Computed values

## LaRhTeO₆ in P3̄1c
DFT (r2SCAN) results
ΔE(VB1–VB2): 0.00 eV

## Sr₆BiAl(BO₃)₆ in R3̄
r2SCAN + SOC results
valence-band spin splitting Δ_v: 0.00 meV
α (VB spin splitting): 0.00 eV Å
magnitude of the conduction-band spin splitting: 0.00 meV
CB spin-splitting coefficient α: 0.00 eV Å

## Cs₂CoVS₄ in Fddd
r2SCAN+rVV10 results
formation energy: -1.25 eV atom⁻¹

## Bi₂Cu₂InO₄Te₂ in I4/mmm
r2SCAN+rVV10 results
volume: 17.6 Å³ per atom

## TaNbNi in Ima2
DFT (r2SCAN) results
reflectance at 450 nm: 53 %
reflectance at 550 nm: 60 %
reflectance at 633 nm: 61 %
reflectance at 650 nm: 62 %

## C7H6N2 in P21
r2SCAN+rVV10 results
second-order elastic constant C44: 12.5 GPa
second-order elastic constant C55: 5.0 GPa
second-order elastic constant C66: 9.1 GPa
second-order elastic constant C15: 0.4 GPa
second-order elastic constant C25: -2.3 GPa
second-order elastic constant C35: 1.8 GPa

## NaLiGeF6 in P312
r2SCAN + SOC results
valence-band spin splitting Δ_v: 3 meV
magnitude of the conduction-band spin splitting: 0.00 meV

## AgZnSn in I4/mmm
DFT (r2SCAN) results
PDOS(E_F) of silver 4d orbitals per eV per atom of Ag: 0.034
PDOS(E_F) of zinc 3d orbitals per eV per atom of Zn: 0.004
PDOS(E_F) of tin 5s orbitals per eV per atom of Sn: 0.070
PDOS(E_F) of tin 5p orbitals per eV per atom of Sn: 0.38

## TaO₂ (tantalum(IV) oxide) in Pbca
DFT (r2SCAN) results
reflectance at 450 nm: 25 %
reflectance at 550 nm: 36 %
reflectance at 633 nm: 45 %
reflectance at 650 nm: 45 %

## PtBi₃Te in P2₁/m
r2SCAN+rVV10 results
plasma frequency: 3.02 eV
root-mean-square Fermi velocity: 5.92 ×10⁵ m/s
bulk resistivity × electron mean free path: 33.5 ×10⁻¹⁶ Ω m²
lowest plasma frequency ω_p: 2.01 eV
maximum Drude plasma frequency: 3.63 eV
ρλ along the most favorable axis: 24.4 ×10⁻¹⁶ Ω m²

## Mg4Au5Sn in P4/mmm
DFT (r2SCAN) results
formation energy: -0.48 eV atom⁻¹

## Ba4PdSi3 in Pmm2
DFT (r2SCAN) results
ρλ product along the least favorable axis: 253 ×10⁻¹⁶ Ω m²

## Nb₇S₈ in P3m1
DFT (r2SCAN) results
density: 5.93 g/cm³

## VRu₃Si in Cmcm
DFT (r2SCAN) results
average volume of vanadium atoms by Bader partitioning: 8.4 Å3
average volume of ruthenium atoms by Bader partitioning: 15.5 Å3
average volume of silicon atoms by Bader partitioning: 10.4 Å3

## Ag₂FeI₄ in I4̄2m
r2SCAN+U+rVV10 results
magnitude of e²qQ/h at the I site: 291 MHz
highest ν_NQR(I): 80.6 MHz

## Sr2Rh in Fm-3m
DFT (r2SCAN) results
plasma frequency: 3.29 eV
root-mean-square Fermi velocity: 3.41 ×10⁵ m/s
bulk resistivity × electron mean free path: 16.8 ×10⁻¹⁶ Ω m²